Cd6Se3Te2S [P31m] by rSCAN (remark: doubtful: it includes the strain energy of another functional's geometry) -> heat of formation -0.68 eV per atom
Au₂B [Pnnm] by PBEsol -> heat of formation 0.49 eV per atom
Li₃BrICl [Cc] by r2SCAN -> heat of formation -1.79 eV per atom
SrLaPt₂P₂ [P-3m1] by rSCAN -> heat of formation -1.38 eV per atom